Calculated properties

compound	space group	case	theory	result	experiment
Y$_{3}$CuO$_{6}$	P-1	-	r2SCAN+U	K$_{0}$ 151 GPa	-
CaCu5-type LaNi5	P6/mmm	-	r2SCAN	elongation of the crystal's equilibrium form 1.089; degree of flatness of the equilibrium particle shape 1; surface area fraction of the dominant form on the equilibrium crystal shape 33 %; area-weighted mean surface energy from the Wulff construction 1.87 J/m^2; formation energy of a 5 nm nanoparticle -0.034 eV per atom; Wulff crystal sphericity 0.97	-
Sr$_{8}$Bi$_{11}$TaO$_{38}$	P2	-	r2SCANh	magnetic moment 0.00 μ_B/atom	-
CoAl$_{31}$O$_{48}$	R3	-	r2SCAN	volumetric mass density 4.06 g cm⁻³; formation energy with respect to competing phases 4 meV/atom; E$_{coh}$ 6.40 eV per atom	-
KZnScTe$_{3}$(011)	Cmcm	-	r2SCAN+rVV10	surface energy γ 0.42 J/m^2	-
Ba$_{3}$Al$_{2}$Ge$_{3}$(100)	Pnma	-	r2SCAN	vacuum work function 2.63 eV	-
TaOs3	Pm-3m	(211) surface	r2SCAN	surface energy γ 3.27 J/m^2	-
V11Ge8	Pnma	(100) surface	PET-MAD	adsorption energy of intact H$_{2}$S from a machine-learned potential, with geometries optimized by the same potential -1.15 eV	-
α-quartz-type beryllium fluoride	-	-	r2SCAN	volumetric mass density 2.40 g cm⁻³; formation energy with respect to competing phases -2038 meV/atom; E$_{coh}$ 5.36 eV per atom	BeF2 (amorphous, glass): density = 1.982 g/cm³; BeF2 (cristobalite): cohesive energy = 4.94 eV per atom
LaZrTa$_{3}$O$_{11}$	C2	-	G0W0@r2SCAN (with r2SCAN's spin-orbit coupling added)	computed direct QP gap (G₀W₀+SOC) 5.41 eV; computed difference between the direct and fundamental band gaps (G0W0+SOC) 0.13 eV	-
MgAuSb	F-43m	-	r2SCAN	ΔE$_{f}$ -0.48 eV per atom	-
Bi3AsS6	P21/m	-	r2SCAN+rVV10	V/N 25.7 Å^3/atom	-